Simulation summary

## Nd₂NiO₄ (#138), temperature: 300
Boltzmann equation in PET-OMat, on a structure that the potential relaxed and DFT didn't results
relative weight of the Wigner coherence term in κ_lat at 300 K (BTE with an ML interatomic potential): 26.05 %
4-phonon scattering normalised by total scattering for heat-transporting modes at 300 K (phonon Boltzmann equation, MLFF): 7.5 %
phonon MFP at 50% of cumulative κL at 300 K from the Boltzmann transport equation with an MLIP: 8.2 nm
a-axis lattice thermal conductivity at 300 K (BTE, machine-learned potential): 2.46 W m-1 K-1
κph,b (300 K, MLIP + BTE): 2.46 W m-1 K-1
MLIP-based BTE lattice thermal conductivity along c at 300 K: 2.35 W m-1 K-1

## Hf₇SnO₁₆ (#119)
PBEsol results
modulus of rigidity (G): 46 GPa
Young's modulus: 128 GPa